Sc5TiAs6 (C2/m) | r2SCAN | lightness in the CIE L*a*b* color space: 72 | a* value: 0.00 | b* coordinate in CIELAB colour space: 0.00 | C* value in CIELAB color space: 0.00
orthorhombic RhTi2 (Cmcm, #63) | r2SCAN | interband part of Im ε(ω) at a photon energy of 0.5 eV: 61 | interband part of Im ε(ω) at a photon energy of 0.75 eV: 45 | interband part of Im ε(ω) at a photon energy of 1 eV: 44 | interband part of Im ε(ω) at a photon energy of 1.25 eV: 44 | interband part of Im ε(ω) at a photon energy of 1.5 eV: 41 | interband part of Im ε(ω) at a photon energy of 2 eV: 23